Calculated properties

According to r2SCAN on HSE06 geometries, a F-for-O substitution in cubic yttrium sesquioxide (Ia-3, #206) (charge 0, spin 1/2, about C1 symmetry, nucleus: Y with 6 O at 2.28 to 2.34 Å, 3.71 Å from the atom with the most spin) (remark: hardly checked against measurements for such a metal; this charge is never the stable one; the orbital term is left out, and may be large; the isotropic part lacks core polarization) has an isotropic HFCC of ⁸⁹Y of -24.0 MHz and a ⁸⁹Y uniaxial hyperfine constant (A∥ − a_iso)/2 of -1.35 MHz.